Within HSEsol, the (11-20) surface plane of ordered Cd0.6Hg0.4Se [#160] (4.3 Å film) is found to have a calculated minimum vertical band gap of 2.319 eV. Within HSE06+D3, WMoS3Se [#31] is found to have a calculated minimum vertical band gap of 2.067 eV. The (110) surface plane of zincblende beryllium polonide [#216] (12.3 Å film) was studied in LAK, where its calculated minimum vertical band gap equals 2.231 eV. Rb2SrSn2Se4 [#12] was studied in HSE12s, where its calculated minimum vertical band gap equals 1.206 eV. Within HISS, the (010) surface of Sr2LuNbO6 [P21/c] (5.8 Å film) is found to have a calculated minimum vertical band gap of 5.002 eV. Within HISS, ordered CdSe0.75Te0.25 [#160] is found to have a calculated minimum vertical band gap of 1.209 eV. Within DFT-PBEsol, a (100) film of YInGaN3 (about 11 Å thick (on the ordered crystal's own axes), with Sb for the outermost N) is found to have a calculated minimum vertical band gap of 0.721 eV. Within TASK, a 2D sheet of ZrS2I2 [#12] (4 layers) is found to have a calculated minimum vertical band gap of 2.074 eV. The (11-20) surface plane of CaPdSeO6 [#149] (5.0 Å film) was studied in HISS, where its calculated minimum vertical band gap equals 3.191 eV. The (110) surface plane of BiAlTe3 [#11] (11.1 Å film) was studied in HISS+SOC, where its calculated minimum vertical band gap equals 1.240 eV. The (010) surface of GaAl4P2Sb3 [Cm] (8.3 Å film) was studied in DFT-HSE06, where its calculated minimum vertical band gap equals 1.725 eV. The (010) surface plane of Ag2SiSe3 [#14] (3.4 Å film) was studied in HISS+SOC, where its calculated minimum vertical band gap equals 3.236 eV. Within DFT-PBEsol, MgInBr3 [Pnma] is found to have a calculated minimum vertical band gap of 2.165 eV. MgZn3Se3Te [#156] was studied in HISS, where its calculated minimum vertical band gap equals 1.859 eV and its hole effective mass (harmonic mean over directions) equals 0.337 m₀. The (100) surface plane of ordered Sn0.8Ge0.2Te [#79] (9.8 Å film) was studied in DFT-HSE06, where its calculated minimum vertical band gap equals 1.130 eV. Within MS1, the (100) surface of Rb2N3I [P4/mbm] (9.3 Å film) is found to have a calculated minimum vertical band gap of 4.268 eV.